Calculated properties

| compound | case | method | remark | result |
|---|---|---|---|---|
| TiN(001)–amorphous HfO₂–TiN(001) junction with O added at an areal density of 5.2 nm⁻² | O atom (bonded to 2 Ti at 1.85 to 2.08 Å and 1 Hf at 2.06 Å; 2.4 Å from the defect's centre; 1.5 Å outside the electrode's outer plane) at interstitial F (2.5 Å into the amorphous HfO2 from the electrode's outer plane) in a stack | PBEsol ΔSCF on r2SCAN geometries | atoms' shifts narrowly missed their lab check; one small model of the interface; the stack has a lower, rebuilt form; includes a wider rearrangement of the stack; atoms move off their sites; the shift's zero is unsure by a few tenths of an eV | core-level O 1s binding-energy shift (relative to the mean line 3 to 5.5 Å from the metal in the amorphous HfO2 without the defect) -0.69 eV; initial-state part of the O 1s shift (relative to the mean line 3 to 5.5 Å from the metal in the amorphous HfO2 without the defect) 0.14 eV; final-state (screening) part of the O 1s shift (relative to the mean line 3 to 5.5 Å from the metal in the amorphous HfO2 without the defect) -0.83 eV |
| surface reaction CHOH_ads → CH_ads + OH_ads over Rh(111) | - | r2SCAN+rVV10//rev-vdW-DF2 | the same calculation in rev-vdW-DF2 missed its lab check; the slab's lower magnetic state isn't used | activation barrier from the adsorbed reactant 0.52 eV |